Simulation summary

| formula | functional | remark | ΔH(298 K) of reaction [kJ/mol] |
|---|---|---|---|
| gas-phase reaction Mg(OMe)2 + NH3 → Mg(NH2)(OMe) + MeOH | CCSD(T)//PBE0-D3(BJ) | not checked against measurements | 59.7 |